Calculated properties

| Compound | Space group | System | Theory | Remark | Result |
|---|---|---|---|---|---|
| AuAs | I4/mmm | on the lattice of AuSb | WC | - | density of states within about 0.2 eV of the Fermi energy 0.410 states/eV per atom; Fermi velocity averaged over the Fermi surface 8.553 10⁵ m/s |
| BiAu3Se4 | C2/m | - | AM05 | - | density of states within about 0.2 eV of the Fermi energy 0.279 states/eV per atom |
| NiVBaP2 | I-4m2 | - | DFT-HSE06 | - | density of states within about 0.2 eV of the Fermi energy 0.161 states/eV per atom; near-EF spin polarization 67.31 %; maximum local spin moment 1.615 Bohr magnetons |
| GaRh2Ta | I4/mmm | on the lattice of HfRh2Ga | DFT-HSE06 | - | density of states within about 0.2 eV of the Fermi energy 0.320 states/eV per atom; Fermi velocity averaged over the Fermi surface 3.972 10⁵ m/s |
| NiCo3 | Pm-3m | - | DFT (LDA) | - | density of states within about 0.2 eV of the Fermi energy 1.077 states/eV per atom; Fermi velocity averaged over the Fermi surface 2.882 10⁵ m/s; near-EF spin polarization -68.22 %; maximum local spin moment 1.602 Bohr magnetons |
| Ti3TaSi2Ge2 | Pmmm | - | DFT-r2SCAN | - | density of states within about 0.2 eV of the Fermi energy 0.545 states/eV per atom |
| Cu3Pt | P6_3/mmc | - | HSEsol | - | density of states within about 0.2 eV of the Fermi energy 0.201 states/eV per atom |
| Gd3MgO | Pm-3m | - | LDA+U+SOC | not the ground state | density of states within about 0.2 eV of the Fermi energy 0.747 states/eV per atom; maximum local spin moment 6.960 Bohr magnetons; largest absolute orbital contribution to an atom's magnetic moment 0.003 Bohr magnetons |
| delafossite CoPdO2 | - | at 5 GPa | DFT (LDA) | - | density of states within about 0.2 eV of the Fermi energy 0.144 states/eV per atom |
| Ru3Mo2Ti | P4/mmm | on the lattice of TiTa2Ru3 | DFT-r2SCAN | - | density of states within about 0.2 eV of the Fermi energy 1.144 states/eV per atom |
| Nb2Ge | P4/nmm | - | HSE12s | - | density of states within about 0.2 eV of the Fermi energy 0.418 states/eV per atom |
| MoMnTa8 | P-1 | at 5 GPa | DFT-HSE06 | - | density of states within about 0.2 eV of the Fermi energy 0.702 states/eV per atom |
| Ba2SnNbO6 | Fm-3m | - | LDA (VWN) | - | density of states within about 0.2 eV of the Fermi energy 0.186 states/eV per atom |
| InPdTi6 | Pm-3 | - | DFT-PBEsol | - | density of states within about 0.2 eV of the Fermi energy 1.273 states/eV per atom; G_VRH 52.40 GPa; Young's modulus (Voigt–Reuss–Hill average) 138.8 GPa; C11 223.5 GPa; C12 86.47 GPa; C44 43.75 GPa |
| MgTiAu2Si2 | P-6m2 | on the lattice of MgScAu2Si2 | DFT-r2SCAN | - | density of states within about 0.2 eV of the Fermi energy 0.291 states/eV per atom; near-EF spin polarization 42.70 %; maximum local spin moment 0.403 Bohr magnetons |
| InCu2Ni | P4/mmm | - | DFT-HSE06 | - | density of states within about 0.2 eV of the Fermi energy 0.298 states/eV per atom; Fermi velocity averaged over the Fermi surface 9.556 10⁵ m/s |
| ZrHf3CN3 | P3m1 | - | DFT-HSE06 | - | density of states within about 0.2 eV of the Fermi energy 0.200 states/eV per atom |
| Mn3VNb2 | P4/mmm | +2% biaxial strain in the (110) plane | SOGGA | - | density of states within about 0.2 eV of the Fermi energy 0.396 states/eV per atom; strain energy per atom 11.65 meV per atom; mean in-plane normal stress in the tension-positive convention 7.026 GPa |
| TiTa2W3 | P4/mmm | - | DFT-HSE06 | - | density of states within about 0.2 eV of the Fermi energy 0.845 states/eV per atom |
| Al2Ni2Ba | C2/m | - | rSCAN | - | density of states within about 0.2 eV of the Fermi energy 0.602 states/eV per atom |
| In2AuPt | P-3m1 | - | rSCAN | - | density of states within about 0.2 eV of the Fermi energy 0.370 states/eV per atom; Fermi velocity averaged over the Fermi surface 9.968 10⁵ m/s |
| ZrHfCS | R3m | - | HSEsol+SOC | - | density of states within about 0.2 eV of the Fermi energy 0.066 states/eV per atom |
| RuPdSi2 | Pmc21 | - | r²SCAN+rVV10 | - | density of states within about 0.2 eV of the Fermi energy 0.141 states/eV per atom |
| AuTa4 | I4/m | - | vdW-DF2 | - | density of states within about 0.2 eV of the Fermi energy 0.846 states/eV per atom |
| AuPtCa2 | Fm-3m | - | WC | - | density of states within about 0.2 eV of the Fermi energy 0.468 states/eV per atom; Fermi velocity averaged over the Fermi surface 6.943 10⁵ m/s |
| Pt3Rh2La | Cmmm | - | BEEF-vdW | - | density of states within about 0.2 eV of the Fermi energy 0.780 states/eV per atom |
| PtCoY2B | P4/mmm | +1.5% biaxial strain in the (110) plane | DFT-HSE06 | - | density of states within about 0.2 eV of the Fermi energy 0.438 states/eV per atom; strain energy per atom 5.797 meV per atom; mean in-plane normal stress in the tension-positive convention 3.313 GPa |
| CaCuAgIn | F-43m | - | optB86b-vdW | - | density of states within about 0.2 eV of the Fermi energy 0.453 states/eV per atom; Fermi velocity averaged over the Fermi surface 7.722 10⁵ m/s |
| GaCuPdIr | F-43m | -2% biaxial strain in the (001) plane | rSCAN | - | density of states within about 0.2 eV of the Fermi energy 0.320 states/eV per atom; Fermi velocity averaged over the Fermi surface 6.251 10⁵ m/s; strain energy per atom 6.159 meV per atom; mean in-plane normal stress in the tension-positive convention -3.306 GPa |
| Ti3C2 | R3m | - | optB88-vdW | - | density of states within about 0.2 eV of the Fermi energy 0.640 states/eV per atom |
| VTa2 | P4/nmm | on the lattice of Ta2Mo | DFT-PBEsol | - | density of states within about 0.2 eV of the Fermi energy 1.521 states/eV per atom |
| SrAgAl6 | P4/mmm | - | DFT-r2SCAN | - | density of states within about 0.2 eV of the Fermi energy 0.269 states/eV per atom |